| crystal | symmetry | method | result | observed |
|---|---|---|---|---|
| tetragonal FeNb₂ | P4₂/mnm | r2SCAN | maximum atomic magnetic moment μ_max 2.63 μ_B; magnetic polarization J 0.00 T; abs((N_↑ − N_↓)/(N_↑ + N_↓)) at EF 0.00 %; E(lowest non-FM order) − E(FM) -42.7 meV per magnetic atom | - |
| monoclinic CoF₃ (cobalt(III) fluoride) | C2/c | r²SCAN+U | maximum atomic magnetic moment μ_max 3.11 μ_B; magnetic polarization J 0.00 T; E(lowest non-FM order) − E(FM) -130 meV per magnetic atom | CoF3 (rhombohedral VF3 type, R-3c): ordered moment = 4.4 μB (for Co, neutron diffraction) |